Simulation summary

r2SCAN+rVV10 gives Ac5 Bi1 S4 [I4/m] a calculated band gap of 0.00 eV.
hybrid DFT (HSE06) gives Cl5 In4 K1 [I-4] a calculated band gap of 2.69 eV.
r2SCAN+rVV10 gives As1 S2 Tl1 [Cc] a net magnetization of 0.00 Bohr magnetons per atom.
strained cells' levels (r2SCAN, without spin-orbit coupling) predicts that Be4 S5 Zn1 [Imm2] (temperature: 900, bands: hse06, carriers: holes, doping: 19) has a valence-band deformation potential of 3.3 eV.